HSE06 gives Cd₃Zn₂Se₂Te₃ (112̄0) (R3m, no. 160) (8.7 Å thick layer) a mean distance to the nearest neighbour of 2.596 Å, a distance between the film's outermost nuclei of 7.544 Å and a shortest distance between two atoms of 2.398 Å.
HSE06 predicts that the (11-20) surface of MgCd3SeTe3 (P3m1) (9.0 Å film) has an ionization energy of 6.11 eV.
PBEsol predicts that Mg₆La₂Ge₃ (101̄0) (P6̄2m, no. 189) (7.1 Å thick layer) has a work function of 3.74 eV.
SevenNet-0 (machine-learned potential) gives Cu₄Hg₂SnPbSe₈ (Imm2, no. 44) a bulk modulus of 48 GPa.
HSE06 gives a (100)-oriented film of Pb₂SnS₃ (around 8 Å thick, {110} surface in the parent cubic setting, substitutional Cd on the outermost Pb sites) an electron affinity of 3.85 eV.
MS-PBEl predicts that HfZr₃Pd₂ (P4mm, no. 99) (remark: doubtful: it includes the strain energy of another functional's geometry) has a formation energy of -0.53 eV/atom.
r2SCAN gives Hf3RhCoCuAl3 (P-6) a lattice constant a of 7.098 Å and a lattice constant c of 3.300 Å.
optB86b-vdW gives InSbTe2 (R-3m) (remark: doubtful: it includes the strain energy of another functional's geometry) a formation energy of -0.18 eV/atom.
LDA predicts that CrAs2 (Pnn2) has a largest spin moment on one atom of 2.493 μB.
LC-ωPBE predicts that Ag₂ZnGeSe₄ (I4̄, no. 82) has a theoretical widest gap near the Fermi level of 6.174 eV and a theoretical gap between filled and empty levels of 6.174 eV.
r2SCAN predicts that the (11-20) surface of RbMgSbBr6 (P312) (14.1 Å film) has a theoretical band gap of 3.09 eV.
MACE-MPA-0 (machine-learned potential) predicts that NiPdSi (P6̄2m, no. 189) has a shear modulus (Hill average) of 34.87 GPa, a Young's modulus (Hill average) of 97.88 GPa, an elastic constant C11 of 239.5 GPa, an elastic constant C12 of 201.9 GPa, an elastic constant C13 of 160.1 GPa and an elastic constant C33 of 152.6 GPa.
PBEsol gives a Zn-for-Ge substitution (site 2 of 2) in Co₂GeSi (R3, no. 146) (substituted fraction x = 1/8) (remark: doubtful) a substitution energy of 0.35 eV.
PBEsol predicts that MoCS (010) (Cmc2₁, no. 36) (20.2 Å thick layer) has a surface energy of 1.11 J/m2.
PBEsol gives Mg₅Rh₄Pt (110) (P4/mmm, no. 123) (6.6 Å thick layer) a density of states within about 0.2 eV of the Fermi level of 0.965 states/eV per atom.
r2SCAN predicts that a neutral Ta vacancy (5-fold site) in Sc2Ta3C4 (C2/m) (27-atom cell) has a mean outward shift of the defect site's first shell of neighbours of 0.099 Å and a largest shift of a host atom of 0.144 Å.
r2SCAN gives CdAs₄ (P2₁/c, no. 14) a density of states within about 0.4 eV of the Fermi level of 0.066 states/eV per atom.
PBEsol gives LiAl₂Pt₃Pd₆ (C2/m, no. 12) a bulk modulus of 193 GPa.
PET-MAD-S 1.6 (machine-learned potential) gives a neutral Zr vacancy in Hf₂Zr₂NbS₁₀ (P3̄m1, no. 164) (45-atom supercell, elemental reference states) (remark: doubtful: it includes the strain energy of another functional's geometry) a formation energy of 7.41 eV.
MACE-MPA-0 (machine-learned potential) gives Y₆BSe₃S₂ (C2/m, no. 12) a bulk modulus of 73 GPa.
r²SCAN+rVV10 predicts that Ba₂V₃O₉ (P2₁, no. 4) has a largest spin moment on one atom of 0.767 μB.
r2SCAN predicts that MgPd₃P (010) (P2₁/m, no. 11) (3.9 Å thick layer) has a work function of 4.44 eV.
r²SCAN+rVV10 predicts that SrRuSi2 (P21/m) has a formation energy of -0.63 eV/atom.
PBEsol predicts that In₄NP₃ (112̄0) (P3m1, no. 156) (10.0 Å thick layer) has a theoretical band gap of 0.61 eV.